First-principles data

## InGaZnO4 in the amorphous phase, Ga atom (bonded to 4 O; 3.96 Å from the defect) at an O vacancy holding one H (charge -1; as H on metal; the missing O was bonded to 3 In and 1 Ga; nearest metals Ga at 1.5 Å, Zn at 1.9 Å, Ga at 2.2 Å, Zn at 3.2 Å and Ga at 3.3 Å)
DFT (r2SCAN) results
remark: not checked against measurements; a learned potential made the glass; metals trap two of the electrons, and in HSE06 such forms are almost never as stable as charge +1; without the cell's charged background, about 0.2 eV higher per unit of positive charge; with the core hole its sign may differ
initial-state Ga 1s binding-energy shift (relative to its element's mean in the defect-free film): -0.16 eV
initial-state Ga 1s binding-energy shift (relative to the same atom without the defect): 0.03 eV

## the aqueous cleavage of the Si-Si bond of Si(SiH3)2(OH)-SiH3 (a cluster model of silicon) by HCl, 3 further explicit waters, etchant at 1 mol/L, its parts already together, direct path with no adduct
ωB97M-V/C-PCM//B3LYP-D4 results
remark: this method missed its lab check
Gibbs energy barrier at 25 °C (largest rise from the reactants or any minimum reached first): 132.5 kJ/mol
log10 of the Eyring rate per bond in s⁻¹ (25 °C, 1 mol/L of preassociated etchant): -10.4

## NH2- and NH-covered beta-phase Si3N4(0001) (6.0 and 6.0 per nm², respectively), In atom (bonded to 3 C, and to N of the surface) of intact adsorbed InMe3, coverage = 0.67/nm2
r²SCAN+rVV10 results
shortest bond length In-C: 2.19 Å
longest bond length In-C: 2.20 Å
bond length In-N (to the surface): 2.37 Å
height above the adsorbate-free surface's top heavy atom: 2.3 Å

## gas-phase reaction SiH2Cl2 + HCl → SiHCl3 + H2
transition-state theory with Eckart tunneling on PBE0-D3(BJ)//ωB97X-D3(BJ) results
remark: the same calculation in ωB97M-V missed its lab check on rates
log10 of the rate constant in cm³ molecule⁻¹ s⁻¹ (100 °C, high-pressure limit): -31.9
log10 of the rate constant in cm³ molecule⁻¹ s⁻¹ (200 °C, high-pressure limit): -27.9
log10 of the rate constant in cm³ molecule⁻¹ s⁻¹ (300 °C, high-pressure limit): -25.2
log10 of the rate constant in cm³ molecule⁻¹ s⁻¹ (400 °C, high-pressure limit): -23.3

## one Nb atom on a free-standing graphene membrane with a H-terminated nanopore made by removing one six-membered ring, with 6 rim atoms bearing one H each
r²SCAN+rVV10 results
remark: this method missed its lab check; the highest hop lies on one face, not in the crossing
energy relative to the free atom (at the transition state for passing through): -0.75 eV
energy relative to bulk Nb (at the transition state for passing through): 6.01 eV
energy relative to an adatom on the pristine sheet (at the transition state for passing through): 0.49 eV

## clean TiN(100) versus NH2/NH-terminated amorphous Si3N4 (4.3 and 4.3 nm⁻², respectively), initial uptake of (1-ethyl-1,4-cyclohexadiene)(ethylbenzene)ruthenium after the inhibitor ethanol (100 Pa; a full layer wherever it stays), gas-phase precursor at a pressure of 10 Pa
transition-state theory on r²SCAN+rVV10 (no better than guessing on published processes) results
remark: this method missed its lab check on sticking probabilities; first steps on ideal surfaces, not a film's selectivity; one patch of a glass that a learned potential made; the slab has a lower form; this approach missed its lab check on selectivity; uptake on Si3N4 is rough; uptake on TiN(100) may be too low
log10 of the uptake rate on TiN(100) over that on Si3N4 (250 °C): -41.8
log10 of the uptake rate on TiN(100) over that on Si3N4 (350 °C): -35.5

## AlH(acac) adsorbed on Rh(111), acac: acetylacetonate
rev-vdW-DF2 results
shortest bond from adsorbate Al to surface Rh: 2.41 Å
shortest bond from adsorbate H to surface Rh: 1.64 Å
longest C-C bond length within the adsorbate: 1.49 Å
longest Al-O bond length within the adsorbate: 1.83 Å
C-O bond length within the adsorbate: 1.30 Å
Al-H bond length within the adsorbate: 1.93 Å

## bare Ta(110), ordered monolayer of the phosphonic acid C10H6F17O3P (R-PO(OH)2 → RPO3H* + ½ H2, R = 1H,1H,2H,2H-perfluorodecyl), 3.26 molecules per nm², 1 per cell
r²SCAN+rVV10 on rev-vdW-DF2 geometries results
remark: this kind of calculation missed its lab check; such changes were mostly too negative
change in work function on coating: -2.02 eV